Pd5 Sn1 [#12], indium-for-palladium substitution (site 3 of 3), 1 in 30
functional: r2SCAN+SOC
density of states within about 0.4 eV of the Fermi level: 0.582 states/eV per atom

β-LiSn [I41/amd]
functional: r²SCAN
density of states within about 0.4 eV of the Fermi level: 0.241 states/eV per atom

Mg6Sn5Bi [C2/m], Sb substituting for Sn (site 3 of 3), 1 in 10
functional: r²SCAN
density of states within about 0.4 eV of the Fermi level: 0.403 states/eV per atom

Ba2 Pt1 Si1 [#38], rubidium-for-barium substitution (next to 6 Ba, 3 Pt and 4 Si), 1 in 16
functional: r2SCAN+SOC
density of states within about 0.4 eV of the Fermi level: 0.543 states/eV per atom

HfPd4Al3 [R-3m]
functional: HSE06
density of states within about 0.4 eV of the Fermi level: 0.354 states/eV per atom

Mo4 Nb1 Ta2 Ti1 [#166], neutral missing niobium atom, 32-atom cell
functional: rev-vdW-DF2
density of states within about 0.4 eV of the Fermi level: 0.966 states/eV per atom

Ba2Pt3ZnSi4 [P-4m2]
functional: LDA
density of states within about 0.4 eV of the Fermi level: 0.477 states/eV per atom

YSc2N3 [P-3m1]
functional: PBEsol
density of states within about 0.4 eV of the Fermi level: 0.044 states/eV per atom